Simulation summary

| Crystal | Case | Functional | Remark | Interstitial segregation energy from bulk NiSi at the lowest-energy segregation site (negative if exothermic) [eV] |
|---|---|---|---|---|
| F_i at the (011) twin boundary in MnP-type NiSi | area per solute atom of 0.66 nm² | PBEsol | not checked against measurements | -0.45 |